First-principles data

According to Meep, on r2SCAN with the gap of HSE06, orthorhombic LaO3Rh has an extinction ratio of the wire-grid polariser at a wavelength of 193 nm of 39.3 dB and a wire grid polarizer transmission (193 nm) of 26 %.